Simulation summary

PBEsol predicts that the band of the Si-O stretch of OH bonded to Hf and Si (one mode per cell) at the reacting site before the step O-H* + O-HfBr3* → (O)2HfBr2* + HBr (earlier: HfBr4 binds at O-H and loses Br as HBr) on amorphous SiO₂ surface with 4.1 OH groups per nm² (in-plane cell area of 1.5 nm²) (remark: not checked against measurements; one small patch, and a learned potential made the glass) has an IR band intensity per simulation cell (electric field along the surface normal) of 18 km/mol.